DFT results

AgAl4 (I4/mmm), in the CuAl4 lattice; MS2; DOS near E_F (about ±0.2 eV): 0.300 states/eV per atom
F4Pb (I4/mmm), in the SnF4 lattice; WC; calculated direct band gap: 2.077 eV
In5Sn (R32), in the Hg5Sn lattice; optB88-vdW; DOS near E_F (about ±0.2 eV): 0.490 states/eV per atom
YLiTi2O6 (Pmn21); DFT (PBEsol); formation energy from the elements: -3.18 eV atom⁻¹